crystal; case; theory; remark; Cl 2p3/2 binding energy (referenced to the Fermi level, calibrated to one measured line) [eV]
(2×2)-O/Ru(0001) (0.25 ML, hcp hollow); "Cl atom (bonded to S; one of 2 alike) of intact adsorbed SOCl2, surface coverage 0.99 nm⁻²"; RPBE ΔSCF on r²SCAN+rVV10 geometries; at best metastable, as a reacted form is lower; 198.27